gaseous Mo(N(CH3)2)3(SiH3); PBE0-D3(BJ)//ωB97X-D3(BJ) (remark: a ground state's spin is unsure); singlet energy relative to the triplet: 3.4 kJ/mol
gaseous Ru(C6H6); PBE0-D3(BJ)//ωB97X-V (remark: the singlet is spin-contaminated, so the true gap may be twice this); singlet energy relative to the triplet: 33.7 kJ/mol
gaseous Mo(SiH3O)(OH)Br2; PW6B95-D3(BJ)//ωB97X-D3(BJ) (remark: the singlet is spin-contaminated, so the true gap may be twice this); singlet energy relative to the triplet: 31.1 kJ/mol